Computed values

Calculations on a free-standing (010) film of 6 cation layers cut from monoclinic (P21/c) Hf0.5Zr0.5O2 (Hf and Zr in alternate planes, with 2 HF taken up on each face per 27 Å² cell) with r²SCAN+rVV10 (remark: not checked against measurements; sensitive to the arrangement of H; the k-mesh can miss a band edge) yield a χ (bulk CBM, two-surface average) of 3.31 eV. With r²SCAN+rVV10, we obtain for a vacuum-separated HfO2 (011) slab containing 8 cation planes and constructed from the non-centrosymmetric orthorhombic structure (space group Pca2_1) (polarization along c, H2O adsorbed on both sides, 5 per side per 37 Å² surface cell) (remark: not checked against measurements; some molecules are loosely bound and turn easily; sensitive to the arrangement of H; the k-mesh can miss a band edge) a bulk-referenced electron affinity (positive polarization face) of 0.00 eV and a bulk-based EA of the negatively polarized surface of 2.50 eV. Calculations on a free-standing (100) film of 6 cation layers cut from polar orthorhombic (Pca21) ZrO2 (polar axis c, with 4 H2O taken up on each face per 26 Å² cell) with one-shot HSE06 on r²SCAN+rVV10 orbitals and geometries (remark: not checked against measurements; some molecules are loosely bound and turn easily; sensitive to the arrangement of H; the k-mesh can miss a band edge) yield an electron affinity (E_vac − bulk EC), higher-E_vac face of 2.41 eV and an electron affinity χ of the lower-E_vac face, referenced to the bulk conduction band minimum of 0.85 eV.